Computed values

Q: What does DFT (PBEsol) give for a (11-20)-oriented surface of B<sub>2</sub>NP (space group R3m, rhombohedral) (7.2 Å thick)?
A: The surface energy is 0.7 J/m².

Q: What does PW91 give for a (10-10)-oriented surface of InScN<sub>2</sub> (space group R-3m, rhombohedral) (5.6 Å thick) (remark: doubtful: it includes the strain energy of another functional's geometry)?
A: The surface energy is 2.4 J/m².

Task: estimate the DFT (PBEsol) result for a (110)-oriented surface of In<sub>2</sub>RuLi (space group Fm-3m, cubic) (11.4 Å thick).
Answer: surface energy 1.1 J/m²

Q: What does PET-OMat-S (machine-learned potential) give for a (110)-oriented surface of Al<sub>2</sub>NiCo (space group Pmm2, orthorhombic) (8.7 Å thick)?
A: The surface energy is 1.3 J/m².

Task: estimate the PET-OMAD-S (machine-learned potential) result for a (11-20)-oriented surface of Al<sub>2</sub>GaSb<sub>3</sub> (space group P3m1, trigonal) (8.8 Å thick).
Answer: surface energy 0.6 J/m²

Q: What does DFT (PBE) give for a (110)-oriented surface of zinc-blende InP (6.3 Å thick)?
A: The surface energy is 0.6 J/m².
Measurements on the (110) surface of InP (F-43m) find a surface energy of 0.86 J/m² ((110) face, fracture surface energy).

Task: estimate the DFT (PBE) result for a (110)-oriented surface of CdSiBi<sub>2</sub> (space group I-42d, tetragonal) (9.2 Å thick) (remark: doubtful: it includes the strain energy of another functional's geometry).
Answer: surface energy 0.3 J/m²

Task: estimate the DFT (PBEsol) result for a (110)-oriented surface of sphalerite (ZnS) (5.7 Å thick).
Answer: surface energy 0.6 J/m²